First-principles data

| crystal | space group | system | method | remark | result |
|---|---|---|---|---|---|
| GaAl2B2N5 | R3m, rhombohedral | - | PBEsol | - | transverse elastic wave velocity in the polycrystal 5.381 km/s; Debye temperature (elastic) 864.8 K |
| Zr4NiPd | I422 | - | EAM (force field) | - | minimum optical phonon frequency ω_min at the Γ point (imaginary modes negative) 75.66 1/cm |
| TiRh2 | Cmmm, orthorhombic | +0.5% equibiaxial strain in (001) | r2SCAN | - | lattice constant a 3.863 angstrom; unit cell dimension b 11.98 angstrom; unit cell dimension c 3.708 angstrom; ρ 9.822 g/cc; mean distance to the closest neighbouring atom 2.640 angstrom; minimum first-shell distance around Rh 2.605 angstrom |
| Mg2Cd3Se5 | R3m | - | r2SCAN | - | minimum optical phonon frequency ω_min at the Γ point (imaginary modes negative) 25.82 1/cm; average high-frequency dielectric constant 5.449; directionally averaged long-wavelength refractive index 2.334 |
| LaGa2Cu3O6 | C2/m, monoclinic | - | PBEsol | doubtful: it relaxed to a cell whose proportions differ from the given one's by over 8% | me* 0.54 m_e |
| NiGa2Se4 | P-42m | - | AM05 | - | ΔEf -0.39 eV atom⁻¹ |
| Ir2Zn3 | R-3m, rhombohedral | - | r2SCAN | - | density of states within about 0.2 eV of the Fermi energy 0.833 states/eV per atom |
| SrAgSCl | P4/nmm | -1.2% uniaxial strain along [001] | r2SCAN+D3(BJ)-ATM | - | V/N 22.6 Å3/atom |
| cinnabar-type HgO | - | - | HSE06+D3 | doubtful: two programs disagree under rVV10 | mean distance to the closest neighbouring atom 2.031 angstrom; minimum first-shell distance around O 2.031 angstrom; maximum first-shell bond length around oxygen 2.031 angstrom |
| Ta2RuNiSn2 | I-42d, tetragonal | - | MACE-MPA-0 (machine-learned potential) | - | ΔEf -0.14 eV atom⁻¹ |
| B20 NiSi | P213, cubic | -3% biaxial strain parallel to (001), zero out-of-plane strain | PBEsol | - | density of states within about 0.2 eV of the Fermi energy 0.299 states/eV per atom; strain energy 28.92 meV/atom; average in-plane stress (σxx + σyy)/2 (tensile > 0) -14.70 GPa |
| KClF2 | R-3m | - | AFQMC | - | crystal binding energy relative to isolated atoms 2.717 eV atom⁻¹ |
| Y5InN6 | P2/m, monoclinic | - | HSE06 | - | ρ 6.269 g/cc; mean distance to the closest neighbouring atom 2.404 angstrom; lattice constant a 5.940 angstrom; unit cell dimension b 3.431 angstrom; unit cell dimension c 8.364 angstrom; ∠(a, c) of the conventional cell 90.48 ° |
| Pb2FeO2F2 | I4/mmm, tetragonal | - | HSE06 | - | G_VRH 33.72 GPa; aggregate Young's modulus Y (VRH) 90.85 GPa; elastic stiffness coefficient c11 151.2 GPa; elastic stiffness coefficient c12 109.9 GPa; elastic stiffness coefficient c13 61.07 GPa; elastic stiffness coefficient c33 138.2 GPa |
| Hf6Al3CN2 | C2/m | - | r2SCAN | - | V/N 15.9 Å3/atom |
| WMo2 | P-1 | - | PBEsol | - | density of states within about 0.2 eV of the Fermi energy 0.575 states/eV per atom |
| MgZnGeS4 | I-4, tetragonal | - | PET-OMat-S+D3(BJ) (machine-learned potential) | - | G_VRH 24.18 GPa; aggregate Young's modulus Y (VRH) 61.27 GPa; elastic stiffness coefficient c11 64.96 GPa; elastic stiffness coefficient c12 35.84 GPa; elastic stiffness coefficient c13 34.14 GPa; elastic stiffness coefficient c33 57.45 GPa |
| MgHg5Se4Te2 | P3m1, trigonal | +2% biaxial strain parallel to (0001), zero out-of-plane strain | r2SCAN | without LO-TO splitting | top zone-centre optical mode 233 1/cm |
| Al2Si2S3O3 | P1, triclinic | - | optB88-vdW | - | theoretical minimum direct band gap 2.915 eV |
| Bi2InSbTe6 | Cm, monoclinic | - | r2SCAN+D3(BJ) | - | V/N 33.7 Å3/atom |
| Ag9Li | P4/mmm, tetragonal | - | r2SCAN+SOC | - | ΔEf -0.03 eV atom⁻¹ |
| CsNaSe | P42/mmc | - | PBEsol | - | ΔEf -0.89 eV atom⁻¹ |
| MgV2S4 | C2/m, monoclinic | lattice fixed to that of MgV2Se4 | PBEsol | - | density of states within about 0.2 eV of the Fermi energy 0.580 states/eV per atom; DOS spin polarization near EF -13.14 %; maximum local spin moment 0.153 Bohr magnetons |
| coesite (SiO2) | - | +1% equibiaxial strain in (010) | PBEsol | - | strain energy 1.620 meV/atom; average in-plane stress (σxx + σyy)/2 (tensile > 0) 2.234 GPa |